Computed values

compound, symmetry, system, functional, remark, result
α-quartz SiO2(0001) with 9.7 geminal OH groups per nm², -, cell area 1.44 nm², r2SCAN+rVV10, -, highest occupied level of the slab's upper half (relative to vacuum) -8.38 eV; lowest unoccupied level of the slab's upper half (relative to vacuum) -1.91 eV
Si4O5N2 glass, -, "reaction Si-O + H2O → Si-OH + H-O of one molecule with one Si-O bond, attack at the Si of one SiO3N1 unit, 1.64 Å bond picked for low saddle-point energy, leaving O shared by 2 Si with a bridging angle of 94°", r2SCAN on r2SCAN+rVV10 geometries, the same calculation in r2SCAN+rVV10 missed its lab check on reaction energies; a learned potential made the glass, "reaction energy (from the free gas and the empty glass, negative if favourable) -0.63 eV"
interstitial Ir in amorphous Ti35Al15N50, -, "atom relaxed after insertion at the largest voids, unweighted mean over sites", DFT (r2SCAN), this method missed its lab check; a learned potential made the glass; single hops understate the barrier to diffusion, barrier of the easiest single hop 1.73 eV; solution energy at the easiest hop's saddle (against bulk Ir) 2.61 eV
amorphous In-Ga-Zn-O (In:Ga:Zn = 2:1:2), -, "Zn atom (with a share of the trapped electrons; neighbours O at 2.01 and 2.02 Å; nearest metal In at 2.87 Å; 1.52 Å from the defect) at an O vacancy (charge 0; the missing O was bonded to 2 In, 1 Ga and 1 Zn; nearest metals Zn at 1.5 Å, In at 1.9 Å, Ga at 2.5 Å, In at 2.6 Å and Zn at 3.1 Å)", HSE06 ΔSCF on r2SCAN geometries, not checked against measurements; a learned potential made the glass, core-level Zn 2p binding-energy shift (relative to its element's mean in the defect-free film) 0.32 eV
amorphous ZrO2, -, "reaction Zr-O + H2O → Zr-OH + H-O of one molecule with one Zr-O bond, at one 2.01 Å bond picked for a low transition state, with the attacked Zr bonded to 7 O, and the leaving O to 2 Zr at an angle of 150° to the bond", rev-vdW-DF2 on r2SCAN+rVV10 geometries, not checked against measurements; a learned potential made the glass; other bonds change too; the search is unsure in glasses with a metal, energy of the molecule beside the bond before it reacts (relative to the free gas and the empty glass) -0.36 eV
gas-phase reaction Si(CH3)4 + HCl → SiCl(CH3)3 + CH4, -, -, transition-state theory with Eckart tunneling on PBE0-D3(BJ)//ωB97X-D3(BJ), the same calculation in ωB97M-V missed its lab check on rates, "log10 of the rate constant in cm³ molecule⁻¹ s⁻¹ (100 °C, high-pressure limit) -32.6; log10 of the rate constant in cm³ molecule⁻¹ s⁻¹ (200 °C, high-pressure limit) -28.3; log10 of the rate constant in cm³ molecule⁻¹ s⁻¹ (300 °C, high-pressure limit) -25.6; log10 of the rate constant in cm³ molecule⁻¹ s⁻¹ (400 °C, high-pressure limit) -23.6"
platinum, "Fm-3m, cubic", "isolated 1.18 nm thick (100) slab, 6-atomic-layer-thick film", PBEsol + non-self-consistent spin-orbit coupling, -, density of states at the Fermi level 1.80 states/(eV atom)
tantalum hemicarbide, "P-3m1, trigonal", "point defect Cu_Ta, rich limits from the elemental reference phases or the onset of spontaneous vacancy formation, neglecting secondary compound phases", PBEsol on r2SCAN geometries, not checked against measurements, "solution energy (Ta-rich, Cu from bulk Cu) 3.48 eV; solution energy (C-rich, Cu from bulk Cu) 2.48 eV"
LaRu2Al2B, "P4/mmm, tetragonal", geometry optimized at the r²SCAN level, LAK, -, mean Fermi velocity 4.67 ×10⁵ m/s
YZnGa, "P63/mmc, hexagonal", geometry optimized at the r²SCAN level, r2SCAN + SOC + Boltzmann transport with a constant mean free path, the same calculation in r2SCAN missed its lab check, apparent carrier density from the size of the mean Hall coefficient at 295 K 17.9 ×10²² cm⁻³; Hall mobility at 295 K per nm of mean free path 0.174 cm²/(V s)
ReGe2, "C2/m, monoclinic", "r²SCAN geometry, b < c < a setting", r2SCAN + SOC + Boltzmann transport with a constant mean free path, the same calculation in r2SCAN missed its lab check; a component's sign depends on the scattering that is assumed; so anisotropic that a polycrystal's value can lie far from the mean, ordinary weak-field Hall coefficient at 295 K (negative if electron-like) (averaged over directions) 1.12 ×10⁻¹⁰ m³/C
an isolated pair of neutral Ti and V atoms, -, "lowest electronic state found, the interaction energy over the bare nuclei's repulsion", scalar-relativistic r2SCAN, not checked against measurements, screening function (0.5 Å apart) 0.0664; screening function (0.6 Å apart) 0.0437; screening function (0.7 Å apart) 0.0273
polar orthorhombic HfO2 (space group Pca2₁), -, "(101) film, ε_biax = 0%, homogeneous ferroelectric switching, oxygen-crossing path, Pbcm intermediate structure", DFT (r2SCAN), the same calculation in r2SCAN+rVV10 missed its lab check; real films switch at far lower fields, intrinsic coercive field from the path's steepest slope (forward) 18.7 MV/cm; intrinsic coercive field from the path's steepest slope (backward) 18.7 MV/cm
eta-AuSn4, "Ccce, orthorhombic", "relaxed using the r2SCAN functional, c the shortest axis and b the longest", r2SCAN + Boltzmann transport with a constant relaxation time, this method missed its lab check on Hall coefficients for a constant mean free path, ordinary weak-field Hall coefficient at 295 K (negative if electron-like) (field along a) 1.28 ×10⁻¹⁰ m³/C; ordinary weak-field Hall coefficient at 295 K (negative if electron-like) (field along b) -1.45 ×10⁻¹⁰ m³/C; ordinary weak-field Hall coefficient at 295 K (negative if electron-like) (field along c) -0.489 ×10⁻¹⁰ m³/C; ordinary weak-field Hall coefficient at 295 K (negative if electron-like) (averaged over directions) -0.219 ×10⁻¹⁰ m³/C
a-In-Ga-O (cation ratio In:Ga = 1:5), -, "O atom (bonded to 3 Ga; 2.70 Å from the defect) at interstitial H (charge +1; as a hydroxyl; nearest metals Ga at 2.3 Å, Ga at 2.6 Å, Ga at 2.6 Å, Ga at 2.7 Å and Ga at 2.9 Å)", DFT (r2SCAN), such values missed their lab check; a learned potential made the glass, quadrupole coupling C_Q of ¹⁷O 5.20 MHz; field-gradient asymmetry η 0.42
palladium monosilicide, "Pnma, orthorhombic", 0.2 at.% Pd-rich, RPBE + transition-state theory with r2SCAN vibrations, the same calculation in r2SCAN missed its lab check on diffusion in compounds; a lower path may exist, Arrhenius activation energy at 300 °C of the net-transport (not tracer) diffusivity of Si (along a) 1.01 eV; log10 of the net-transport (not tracer) diffusivity of Si in cm²/s at 100 °C (along a) -17.1; log10 of the net-transport (not tracer) diffusivity of Si in cm²/s at 300 °C (along a) -12.3; log10 of the net-transport (not tracer) diffusivity of Si in cm²/s at 400 °C (along a) -11.0
reaction Rh(acac)(cod)* → Rh(CH3C(O)CHC(CH2)O)(cod)* + H* on Rh(211), -, "acac: acetylacetonate, cod: 1,5-cyclooctadiene", optB88-vdW//rev-vdW-DF2, the same calculation in rev-vdW-DF2 missed its lab check, activation barrier from the adsorbed reactant 0.57 eV; energy of the transition state relative to the gas-phase reactant -2.45 eV
low-density a-InGaZnO4 (ρ = 5.24 g/cm³), -, "O atom (bonded to 1 In, 1 Ga and 1 Zn; 2.87 Å from the defect) at an O vacancy (charge +2; the missing O was bonded to 2 In, 1 Ga and 1 Zn; nearest metals Zn at 1.9 Å, Ga at 2.0 Å, In at 2.3 Å, In at 3.1 Å and In at 3.6 Å)", DFT (r2SCAN), "not checked against measurements; a learned potential made the glass; includes a lasting rearrangement of the glass; without the cell's charged background, about 0.2 eV higher per unit of positive charge; with the core hole its sign may differ", initial-state O 1s binding-energy shift (relative to its element's mean in the defect-free film) -0.20 eV; initial-state O 1s binding-energy shift (relative to the same atom without the defect) -0.20 eV
β-Si3N4(0001) with 6.0 NH2 and 6.0 NH per nm², -, "band of the symmetric N-H stretch of weakly hydrogen-bonded NH2 bonded to Si (2 modes per cell) at the reacting site after the step N-H* + Si(nPr)Cl3 → N-Si(nPr)Cl2* + HCl, 1.5 nm² cell", r2SCAN+rVV10, such values missed their lab check in r2SCAN+rVV10; the product may have lower forms; rough for a hydrogen-bonded group, anharmonic wavenumber (Morse estimate) 3344 cm-1
Cl at the (11-21)[1-100] symmetric tilt grain boundary in hcp Ru, -, "substituting for Ru, 1.19 solute atoms per nm²", PBEsol + Landauer transport, the same calculation in r2SCAN missed its lab check on pure metals' clean boundaries, specific resistance added to the clean boundary's 0.105 fΩ m²; specific resistance 0.503 fΩ m²; mean electron reflection probability 44.0 %; Landauer conductance per area 0.8741 ×10¹⁵ S/m²
wurtzite Al0.67Sc0.33N with La on 8.33% of the cation sites, -, "(0001) film at -1% biaxial strain, one quasi-random Al28Sc16La4N48 cell, uniform polarization reversal through the layered hexagonal structure", r2SCAN+rVV10, -, volume per cation site (at the transition state) 22.25 Å³; c/a ratio (at the transition state) 1.435; calculated band gap (at the transition state) 1.53 eV
pentatitanium trisilicide, "P63/mcm, hexagonal", "point defect V_Ti, 6g Wyckoff site of Ti", PBEsol + dilute-defect thermodynamics, not checked against measurements, effective formation energy at low temperature (stoichiometric crystal) 3.59 eV
Si(111) surface with H termination, -, "reaction GeH4(g) + H* → GeH3* + H2(g) (exchange with a surface group; the molecule's Ge atom gives one of its own H atoms to the leaving group, and takes the surface's) at a surface Si atom, surface supercell of 1.15 nm²", RPBE//r2SCAN+rVV10, not checked against measurements, "adsorption energy before reaction (negative if bound) 0.09 eV; reaction energy (from the separated reactants to the separated products) -0.06 eV; reaction energy (from the separated reactants to the adsorbed products, before desorption) -0.06 eV; desorption energy of the gaseous product 0.00 eV"
gallium arsenide, "F-43m, cubic", "substitutional Tl on the Ga sublattice at an anti-phase boundary on (110), after in-plane rigid-body translation from the ideal structure, charge state 0, relative to the same site in the bulk", HSE06 on r2SCAN geometries (VASP), not checked against measurements; the reference site may not be converged, "site energy (0.9 Å from the fault's middle, beside 1 Ga and 3 As) -0.177 eV; site energy (3.0 Å from the fault's middle, beside 4 As) -0.076 eV"